Computed values

Compound	Case	Theory	Remark	Result
V_Si decorated with H near the a-SiO2/a-InGaZnO4 interface	1.8 Å into the amorphous SiO2 from interface 1	TASK	one site in one model; includes a wider rearrangement of the stack; the same calculation in HSE06 missed its lab check	transition level above valence band of amorphous InGaZnO4 (+1/-1) 1.85 eV
an O vacancy with added Cl near the interface of amorphous HfO2 on amorphous InGaZnO4	5.7 Å into the amorphous HfO2 from interface 1	DFT-r2SCAN	one site in one model; a metastable level in HSE06; the defect moves or rebonds away from this site; includes a wider rearrangement of the stack; the same calculation in HSE06 missed its lab check	transition level above valence band of amorphous InGaZnO4 (+2/+1) 0.50 eV
O interstitial near the amorphous Al2O3/amorphous InGaZnO4 interface	5.0 Å into the amorphous Al2O3 from interface 2, bonded to 1 O at charge +2, bonded to 3 Al at charge -2	DFT-HSE06	one site in one model; a metastable level; the glass itself may hold the carrier; its depth differs with its charge; this method missed its lab check	transition level above valence band of amorphous InGaZnO4 (+1/0) 0.88 eV; transition level below conduction band of amorphous InGaZnO4 (+1/0) 1.74 eV; transition level above valence band of amorphous Al2O3 (+1/0) 0.58 eV; transition level below conduction band of amorphous Al2O3 (+1/0) 4.86 eV